DFT results

According to r2SCAN+rVV10, zinc-blende indium arsenide (F-43m) has a theoretical density of 5.60 g/cm^3, an energy relative to the most stable decomposition products of -274 meV atom⁻¹ and a cohesive energy (E_coh) of 3.21 eV per atom. As measured, InAs (F-43m) has a density of 5.67 g/cm³ (zincblende, 300 K) and a cohesive energy of 144 kcal/mol (zincblende).
At the r2SCAN+rVV10 level, PtSn(10-11) covered by Al(100), coincidence cell 4 shows an interfacial work of separation of 2.96 J/m^2, a minimum atom–atom distance between film and substrate of 2.42 Å and a contact potential difference Φ(Al) − Φ(PtSn) of -0.511 eV.
According to r2SCAN+rVV10, BiGaO3(001) covered by Ni2Si(001) has a minimum atom–atom distance between film and substrate of 1.66 Å and an interfacial dipole shift of 0.677 eV.
At the HSE06 + SOC level, a GaSb/In0.625Al0.375As0.5625Sb0.4375 heterostructure, pseudomorphic on GaSb(001) shows an electron barrier from GaSb into In0.625Al0.375As0.5625Sb0.4375 of -0.249 eV, a hole barrier from GaSb into In0.625Al0.375As0.5625Sb0.4375 of 0.425 eV, a calculated Eg(GaSb) of 0.589 eV and a calculated Eg(In0.625Al0.375As0.5625Sb0.4375) of 0.764 eV.
At the r2SCAN+rVV10 with HSE06 band edges level, Fm-3m NdTe(100) on P4/nmm BaHBr(001) (remark: this method failed a lab check: a barrier's change between two metals on one substrate; 4f levels left out) shows an n-type Schottky barrier height of 0.537 eV and a p-type Schottky barrier height of 3.54 eV.
According to r2SCAN+rVV10, SiO2(101) [P4_32_12] covered by ZrSe3(101) has a minimum atom–atom distance between film and substrate of 2.06 Å.
At the r2SCAN+rVV10 with HSE06 band edges level, the hexagonal GaN(11-20)/AlGaAs2(112) [zincblende (110)] interface shows a hole barrier from GaN into AlGaAs2 of -1.32 eV and an electron barrier from AlGaAs2 into GaN of 0.129 eV.
According to r2SCAN+rVV10 with HSE06 band edges, the CoAl2O4(110)/Ge(110) interface, coincidence cell 2 has a hole barrier from CoAl2O4 into Ge of -2.77 eV and an electron barrier from Ge into CoAl2O4 of 1.65 eV.